Simulation summary

Crystal; Symmetry; System; Theory; Remark; Work function [eV]
RhSi; Pnma; (201) face, outer planes as cut: Si/Rh/RhSi/RhSi at depths of 0.0/0.3/0.6/1.6 Å, axes: 5.6 × 3.1 × 6.4 Å; r2SCAN+rVV10//rev-vdW-DF2; not checked against measurements; 4.75